DFT results

crystal; space group; case; functional; result
Zn3Mo2O9; P21/m; interstitial N; r²SCAN, against HSE06's band edges; "donor level below the CBM 3.51 eV; acceptor transition level relative to the valence band maximum 2.95 eV; depth of the defect's deepest level from the nearer band edge 1.54 eV"
GaFeMn; Pnma; (113)-oriented surface; r²SCAN; surface energy γ 1.81 J m-2
GaTa₃C; Cmcm; Zn at infinite dilution; r²SCAN; "E_sol(Zn) 0.35 eV; enthalpy of dissolution per Zn atom at saturation 0.42 eV; lattice volume change per dissolved zinc atom -0.6 Å3"
Sr6ZrO8; Fm-3m; -; DD-r²SCANH with spin-orbit coupling; DD-r²SCANH E_g(min. direct) − E_g(fundamental) 0.00 eV
Bi₂Pb₃Po₂S₄; R-3m; -; r²SCAN+rVV10; "volumetric mass density 8.18 g/cm³; formation energy with respect to competing phases 2 meV atom⁻¹; cohesive energy 3.36 eV atom⁻¹"
ordered Ga₁.₇₅Al₀.₂₅Si₂O₇; P1; -; HSE06; calculated energy gap including spin-orbit interaction 5.94 eV
magnesium pyrovanadate; C2/m; (110)-oriented surface; r²SCAN; "*H₂O adsorption energy ΔE from r2SCAN -1.00 eV; *NH₃ adsorption energy ΔE from r2SCAN -1.06 eV; ΔE_ad(H₂O) − ΔE_ad(NH₃) from DFT with r²SCAN 0.060 eV"
FeSi-type AlPt; -; (201)-oriented surface; LDA; surface energy γ 1.95 J m-2